* Ga5As3Te3 (space group Pc): HSE06 computed bandgap energy 0.6 eV
* InCu3O6 (space group Cmmm, #65): r2SCAN+rVV10 computed bandgap energy 0.5 eV
* CuTe7Se8O32 (space group P1): HSE06 computed bandgap energy 3.7 eV
* Cu2MgSn3S8 (space group R-3m), no spin: r2SCAN computed bandgap energy 0.8 eV; vs expt.: Cu2MgSn3S8 (cubic, Fd-3m): band gap = 1.65 eV (powder)
* CaSrSi (space group Pnma, #62): HSE06 computed bandgap energy 0.8 eV
* Cd7Cu16GeSi8S32 (space group Cm, #8): HSE06 computed bandgap energy 2.3 eV
* LiZnVO4 (lithium zinc vanadate) (space group R3, #146): r2SCAN+U computed bandgap energy 3.8 eV
* ZnCdTe2 (space group I-42d, #122): DD-RSH-CAM with spin-orbit coupling computed bandgap energy 2.0 eV
* Ti4MoC4 (space group I4/m): PBEsol computed bandgap energy 0.0 eV
* SrCaGe (space group Pnma): HSE06 computed bandgap energy 0.8 eV
* YS2H2Cl (space group P21/m, #11): DD-RSH-CAM with spin-orbit coupling computed bandgap energy 4.2 eV
* K2RuONBr5 (space group Pnma): G0W0 with spin-orbit coupling computed bandgap energy 3.6 eV